Calculated properties

Crystal; Symmetry; Theory; Remark; Energy of mixing ΔE_mix (reference states: Ru₄Ga and Ru₄Al, both in space group I4/m) [meV per atom]
Ru12AlGa2; I4/m; LDA; doubtful: it includes the strain energy of another functional's geometry; -1.241